DFT results

Crystal & Symmetry & System & Method & Remark & Result \\
\hline
ClSbSr2 & R-3m & - & DFT-r2SCAN & - & calculated smallest direct gap 1.359 eV \\
BaIrH6 & R-3m & - & DFT-r2SCAN & - & density of states within about 0.2 eV of the Fermi level 0.531 states/eV per atom; spin polarisation near the Fermi level -96.47 %; largest spin moment on one atom 0.501 μB \\
CsIrSe2 & P-3m1 & - & r2SCAN+D3(BJ)-ATM & - & mean electron effective mass 0.43 m_e \\
NbPdZr2 & P4/mmm & - & SCAN & - & formation energy -0.39 eV/atom \\
Ba2Bi2Mg2O & P6_3/mmc & - & DFT-r2SCAN & - & calculated band gap 1.11 eV \\
HfN2Zn & P3m1 & under uniaxial strain of +1.5% in the [0001] direction & PET-MAD-S 1.6 (machine-learned potential) & - & volume 12.0 Å³/atom \\
Be2Cd2S3Se & Pmm2 & - & DFT-r2SCAN & - & formation energy -0.89 eV/atom \\
HfV3 & Fm-3m & - & r2SCAN+SOC & - & formation energy 0.19 eV/atom \\
Cr3Co & Pmmm & - & DFT-r2SCAN & - & formation energy 0.51 eV/atom \\
VPtGa & F-43m & - & DFT-r2SCAN & - & calculated band gap 0.46 eV \\
Hf3Si & I4/mmm & - & vdW-DF-cx & - & calculated band gap 0.00 eV \\
CuRu2 & P6_3/mmc & - & PBEsol+DMFT & - & largest lasting moment of a d shell in the paramagnet 0.175 μB; largest instantaneous moment of a d shell 1.585 μB; mass enhancement of the quasiparticles 1.209 \\
cubic dicalcium stannide & Fm-3m & - & DFT-PBEsol & without LO-TO splitting & highest zone-center phonon frequency 174 cm-1 \\
AgCdY2 & P4/mmm & biaxial ε∥ = +1.2%, (001) plane & HISS & - & lowest optical phonon at the zone centre (negative if imaginary) 69.02 cm⁻¹ \\
AlAsGa3PSb2 & Pm & - & DFT-HSE06 & - & calculated smallest direct gap 1.036 eV \\
Cd2MgSe4Zn & Amm2 & - & DFT-r2SCAN & - & volume 26.6 Å³/atom \\
CdF2Se2Sr2 & P-4m2 & - & DD-r2SCANH & - & calculated band gap 3.83 eV \\
MoNi & P4/mmm & - & DFT-PBEsol & - & phonon-limited resistivity at 300 K 15.7 μΩ cm \\
AsGa2InN2 & P3m1 & biaxial ε∥ = +3.6%, (10-10) plane & HISS & - & density of states within about 0.2 eV of the Fermi level 0.046 states/eV per atom; energy relative to the unstrained cell 28.81 meV/atom; mean in-plane stress, positive in tension 7.814 GPa \\
Sr5CaGe2O2 & I4/mmm & - & DFT-r2SCAN & - & volume 24.9 Å³/atom \\
Ba3In4O9 & R-3 & - & DFT-PBEsol & - & mean electron effective mass 0.25 m_e \\
ScGaAlN3 & I4mm & +0.8% uniaxial strain along [001] & DFT-HSE06 & - & calculated smallest direct gap 1.998 eV \\
Hf2NbSe2Te4 & P3m1 & under uniaxial strain of +1.5% in the [11-20] direction & HSE06+D3(BJ) & - & volume 25.3 Å³/atom \\
CCs4N4Si & C2/m & - & SCAN0 & - & calculated smallest direct gap 3.225 eV \\